Calculated properties

Q: What does r2SCAN+rVV10 give for a single Pd adatom on Pt(100)?
A: The energy change when the adatom swaps with a surface atom is 0.231 eV.

Task: estimate the r2SCAN+rVV10 result for a single Cu adatom on Al(111) with In in a quarter of its top layer (remark: the adatom is metastable, as it's lower once it enters or rearranges the surface; the added element's arrangement is assumed).
Answer: energy change when the adatom swaps with a surface atom -0.724 eV

Task: estimate the r2SCAN+rVV10 result for a single Co adatom on a coherently strained Ag bilayer on a substrate of Ru(0001) (remark: a lower site may have been missed; the adatom is metastable, as it's lower once it enters or rearranges the surface; the adatom is partly embedded, or the surface buckles under it; the added element's arrangement is assumed).
Answer: energy change when the adatom swaps with a surface atom -0.723 eV

Q: What does PBEsol give for a single Rh adatom on Pd(100)?
A: The energy change when the adatom swaps with a surface atom is -0.452 eV.

Q: What does r2SCAN+rVV10 give for a single Co adatom on Ta(110) with 0.25 ML Sb substituted into the top layer (remark: the adatom is metastable, as it's lower once it enters or rearranges the surface; the adatom is partly embedded, or the surface buckles under it; functionals disagree on its spin; the added element's arrangement is assumed)?
A: The energy change when the adatom swaps with a surface atom is -1.279 eV.